Computed values

formula, space group, case, theory, remark, ⁹¹Zr anisotropic hyperfine coupling constant b (A∥ = a + 2b) [MHz]
monoclinic ZrO2, P21/c, "La on Zr's site next to Ta on Zr's site, charge -1, spin 1/2, about C1 symmetry, nucleus: Zr with 7 O at 2.05 to 2.27 Å, 3.41 Å from the atom with the most spin", r2SCAN on HSE06 geometries, hardly checked against measurements for such a metal; the isotropic part lacks core polarization; in a test radical the isotropic part was over 25% off the all-electron value, 0.55